Crystal  Symmetry  System  Functional  Calculated energy band gap [eV]
rhombohedral Y₂PtTe(101̄0) surface  R3̄m, #166  10.6 Å slab  HISS  0.00